At the HISS level, Cl on O's site in amorphous In-Ga-Zn oxide (In:Ga:Zn = 1:2:1) (mean over sites) (remark: a learned potential made the glass; not checked against measurements; the sites that gave a value needn't be typical) shows a Fermi level, counted upwards from the conduction band minimum, at which the ion takes two electrons and parts into a neutral O vacancy and a distant ion (charge +1) of 0.22 eV. At the HSE06 level, fluorine substituting for oxygen in amorphous InGaZnO4 with a low density of 5.53 g/cm³ (O position, pre-defect bond distances (Å): 2.07 (Zn), 2.09 (In), 2.15 (In), 2.17 (Zn)) (remark: a learned potential made the glass; not checked against measurements; one site in one model) shows a Fermi level, counted upwards from the conduction band minimum, at which the ion takes two electrons and parts into a neutral O vacancy and a distant ion (charge +1) of 0.11 eV. At the HISS level, the F_O defect in a-Ga-Zn-O (Ga/Zn = 1/1) (3-fold O site, pre-defect distances 1.83/1.84 Å to Ga and 1.98 Å to Zn) (remark: a learned potential made the glass; not checked against measurements; one site in one model; includes a lasting rearrangement of the glass) shows a Fermi level, counted upwards from the conduction band minimum, at which the ion takes two electrons and parts into a neutral O vacancy and a distant ion (charge +1) of -0.40 eV. According to HSE06, F on O's site in amorphous In-Ga oxide (In:Ga = 1:5) (at an O site originally bonded to Ga at 1.85 Å, Ga at 1.86 Å, In at 2.18 Å) (remark: a learned potential made the glass; not checked against measurements; one site in one model) has a Fermi level, counted upwards from the conduction band minimum, at which the ion takes two electrons and parts into a neutral O vacancy and a distant ion (charge +1) of 0.25 eV. According to HSE06, chlorine substituting for oxygen in amorphous indium gallium zinc oxide (In:Ga:Zn = 2:3:1) (O site originally coordinated by two Ga (1.88, 2.02 Å), one Zn (2.12 Å) and one In (2.22 Å)) (remark: a learned potential made the glass; not checked against measurements; one site in one model; includes a lasting rearrangement of the glass) has a Fermi level, counted upwards from the conduction band minimum, at which the ion takes two electrons and parts into a neutral O vacancy and a distant ion (charge +1) of 0.51 eV. According to DD-PBE0, the Cl_O defect in a-In-Zn-O (In/Zn = 2/1) (on a fourfold-coordinated O site with In (2.11, 2.14, 2.16 Å) and Zn (2.39 Å) neighbors in the pristine host) (remark: a learned potential made the glass; not checked against measurements; one site in one model) has a Fermi level, counted upwards from the conduction band minimum, at which the ion takes two electrons and parts into a neutral O vacancy and a distant ion (charge +1) of 0.67 eV. According to HISS, fluorine substituting for oxygen in amorphous indium gallium zinc oxide (In:Ga:Zn = 3:1:2) (O site originally coordinated by three In atoms at 2.03, 2.05 and 2.08 Å) (remark: a learned potential made the glass; not checked against measurements; one site in one model) has a Fermi level, counted upwards from the conduction band minimum, at which the ion takes two electrons and parts into a neutral O vacancy and a distant ion (charge +1) of -0.03 eV. At the DD-PBE0 level, F on O's site in amorphous In-Ga oxide (In:Ga = 1:1) (at an O site originally bonded to Ga at 1.88 Å, Ga at 1.93 Å, In at 2.17 Å) (remark: a learned potential made the glass; not checked against measurements; one site in one model; includes a lasting rearrangement of the glass) shows a Fermi level, counted upwards from the conduction band minimum, at which the ion takes two electrons and parts into a neutral O vacancy and a distant ion (charge +1) of 0.48 eV. According to DD-PBE0, fluorine substituting for oxygen in amorphous indium gallium zinc oxide (In:Ga:Zn = 10:1:1) (averaged across sites) (remark: a learned potential made the glass; not checked against measurements; the sites that gave a value needn't be typical; some of the neutral vacancies are shallow in r2SCAN, and may ionise in a larger cell) has a Fermi level, counted upwards from the conduction band minimum, at which the ion takes two electrons and parts into a neutral O vacancy and a distant ion (charge +1) of 0.58 eV. According to r2SCAN, the F_O defect in a-In-Ga-O (In/Ga = 2/1) (where the host O had one 1.81 Å bond to Ga and two bonds to In of 2.14 and 2.28 Å) (remark: a learned potential made the glass; not checked against measurements; one site in one model) has a Fermi level, counted upwards from the conduction band minimum, at which the ion takes two electrons and parts into a neutral O vacancy and a distant ion (charge +1) of 1.10 eV. According to HSE06, the Cl_O defect in a-Ga-Zn-O (Ga/Zn = 1/2) (3-fold O site, pre-defect distances 1.86/1.88 Å to Ga and 1.96 Å to Zn) (remark: a learned potential made the glass; not checked against measurements; one site in one model; includes a lasting rearrangement of the glass) has a Fermi level, counted upwards from the conduction band minimum, at which the ion takes two electrons and parts into a neutral O vacancy and a distant ion (charge +1) of 0.01 eV. At the DD-PBE0 level, the Cl_O defect in a-In-Ga-O (In/Ga = 3/1) (3-fold O site, pre-defect distances 1.81/1.99 Å to Ga and 2.10 Å to In) (remark: a learned potential made the glass; not checked against measurements; one site in one model) shows a Fermi level, counted upwards from the conduction band minimum, at which the ion takes two electrons and parts into a neutral O vacancy and a distant ion (charge +1) of 0.22 eV. According to DD-PBE0, a single Cl-for-O substitution in amorphous-phase Ga2O3 (averaged across sites) (remark: a learned potential made the glass; not checked against measurements) has a Fermi level, counted upwards from the conduction band minimum, at which the ion takes two electrons and parts into a neutral O vacancy and a distant ion (charge +1) of -0.92 eV. According to r2SCAN, F on O's site in amorphous In-Ga-Zn oxide (In:Ga:Zn = 4:2:3) (at an O site originally bonded to Ga at 1.83 Å, Zn at 2.03 Å, In at 2.18 Å) (remark: a learned potential made the glass; not checked against measurements; one site in one model) has a Fermi level, counted upwards from the conduction band minimum, at which the ion takes two electrons and parts into a neutral O vacancy and a distant ion (charge +1) of 0.92 eV. At the HISS level, Cl on O's site in amorphous In-Ga-Zn oxide (In:Ga:Zn = 1:1:4) (at an O site originally bonded to Ga at 1.84 Å, Zn at 1.99 Å, In at 2.18 Å, Zn at 2.25 Å) (remark: a learned potential made the glass; not checked against measurements; one site in one model) shows a Fermi level, counted upwards from the conduction band minimum, at which the ion takes two electrons and parts into a neutral O vacancy and a distant ion (charge +1) of -0.06 eV. According to DD-PBE0, the F_O defect in a-In-Zn-O (In/Zn = 1/1) (averaged across sites) (remark: a learned potential made the glass; not checked against measurements; the sites that gave a value needn't be typical; some of the neutral vacancies are shallow in r2SCAN, and may ionise in a larger cell) has a Fermi level, counted upwards from the conduction band minimum, at which the ion takes two electrons and parts into a neutral O vacancy and a distant ion (charge +1) of 0.44 eV.